PBEsol ΔSCF on r2SCAN+rVV10 geometries run on CH3–Si(111) with 100% coverage of the atop sites, O atom (in HO2Ru; bonded to Ru, and to 2 Si of the surface) of reacted RuO4 (split into HORu (with H from the slab, on C) and 3 × O (on Si)), surface coverage 0.87 nm⁻² (remark: not checked against measurements; other products may be lower) finished: core-level O 1s binding-energy shift (relative to O bonded to Ru in gaseous RuO4) = -3.53 eV
transition-state theory on HSE06-D3(BJ)//r2SCAN+rVV10 run on (100)-oriented Si0.5Ge0.5 with a 2×1 surface whose dimer atoms each carry one Cl, etch step (*Ge)(*Si)GeCl2 + H(g) → (*Ge)GeHCl2 + *Si• (H• breaking the Ge-Si back bond, from the Ge side; once the site has reacted with 1 Cl2), at a site with one Ge that starts bonded to Cl at 2.18, Cl at 2.27, Si at 2.44 and Ge at 2.52 Å, whose 2.44 Å bond breaks, 1.22 nm² cell (remark: this method missed its lab check on barriers; a lower path may exist; for an etchant aimed at that atom, though a free one may go elsewhere; includes the strain of a crowded layer; one random arrangement of the alloy; semilocal DFT tends to lower or remove radicals' barriers) finished: log10 of the rate of crossing the barrier in s⁻¹ (from the gas at 1 Torr, per free site, 25 °C) = 3.3, log10 of the rate of crossing the barrier in s⁻¹ (from the gas at 1 Torr, per free site, 250 °C) = 4.2, log10 of the rate of crossing the barrier in s⁻¹ (from the gas at 1 Torr, per free site, 600 °C) = 4.8
r2SCAN on HSE06 geometries run on α-quartz SiO2, Ga-Ge pair (Ga_Si–Ge_Si), charge 0, spin 1/2, about C1 symmetry, nucleus: Si with 4 O at 1.60 to 1.62 Å, 3.97 Å from the atom with the most spin (remark: HSE06, which gave the structure, may spread the hole too far) finished: net spin on the atom (in its Voronoi cell) = -0.001 electrons
HSE06 (relaxed in HSE06) run on interstitial O in amorphous In-Zn oxide (In:Zn = 5:1), at a site where it rests at charge 0 as a peroxide ion, with O bonded to Zn at 2.02 Å, Zn at 2.04 Å, In at 2.26 Å, and O bonded to In at 2.14 Å, In at 2.15 Å, Fermi level at the conduction band minimum, against ½O2 (remark: a learned potential made the glass; not checked against measurements, and a related check on crystals missed; one site in one model; includes a lasting rearrangement of the glass) finished: formation energy (charge 0) = 1.00 eV, formation energy (charge -1) = 0.22 eV, formation energy (charge -2) = -0.10 eV